Calculations on CsAc₃SbAsTe₂ (P2/m) with r2SCAN+rVV10 yield a shear modulus μ of 22 GPa and a Young modulus of 56 GPa.

With r²SCAN, we obtain for TiCuGe (I4/mmm) a magnetic moment per atom of 0.00 μ_B/atom.

Calculations on LiAlGe2N4 (I-42m) with r²SCAN yield a magnetic moment per atom of 0.00 μ_B/atom.

With HSE06+D3, we obtain for TlIn3P4S16 (P-4) an E_f of -0.41 eV per atom.